{"formula": "KScNb2O6", "sg": "P4/mmm", "case": "at 5 GPa", "xc": "PBE", "change in volume [%]": -2.609}
{"formula": "Hf2S", "sg": "P63/mmc", "case": "at 4 GPa", "xc": "PBE", "change in volume [%]": -2.804}
{"formula": "In8PAs7", "sg": "I-42m", "case": "at 1 GPa", "xc": "PBEsol", "change in volume [%]": -1.658}
{"formula": "gallium aluminum sulfide GaAl₃S₄", "sg": "I4̄2m", "case": "at a pressure of 5 GPa", "xc": "PBEsol", "change in volume [%]": -10.93}